## amorphous InGaZnO4 (cooled at 3 K/ps), In atom (bonded to 6 O; to 5 O without the defect; 2.49 Å from the defect) at an O vacancy (charge +2; the missing O was bonded to 2 In and 2 Ga; nearest metals Ga at 2.0 Å, Ga at 2.3 Å, In at 2.5 Å, In at 2.5 Å and Ga at 3.0 Å)
DFT-r2SCAN results
remark: such values missed their lab check, which had only other elements; a learned potential made the glass
quadrupole coupling C_Q of ¹¹⁵In: -220 MHz
field-gradient asymmetry η: 0.76